DFT results

With HSE06 ΔSCF on r2SCAN geometries, we obtain for a complex of interstitial H and interstitial H in 2H-molybdenum(IV) sulfide (2H polytype, at the measured lattice, charge 0, atom: S with 3 Mo at 2.38 to 2.40 Å, 2.2 Å from the defect) (remark: such values missed their lab check, which had only other elements) a S 2p BE shift vs. pristine crystal of 0.07 eV.